DFT results

formula	system	functional	remark	E_removal (easiest site found, any ligands from the surface) [eV]
Ge(111):H, one H on each top Ge atom, after substituting Br for 2.4 H per nm²	removal of one surface atom as GeBr2(g), 1.25 nm² cell	RPBE//r2SCAN+rVV10	not checked against measurements; an upper bound	2.87
AlN(10-10) carrying 6.5 × 10¹⁴ HF cm⁻² on a termination of one NH2 per top Al and one H per top N	removal of one surface atom as NH3(g), 0.93 nm² cell	rev-vdW-DF2//r2SCAN+rVV10	not checked against measurements; an upper bound	0.28